Simulation summary

## CsCl-type LuPd (space group Pm-3m)
DFT-r2SCAN results
remark: not checked against measurements
S<sub>F</sub>, summed over both spins: 36.3 Å⁻²
Fermi velocity averaged over the Fermi surface: 8.78 ×10⁵ m/s
N(E<sub>F</sub>): 0.519 states/(eV atom)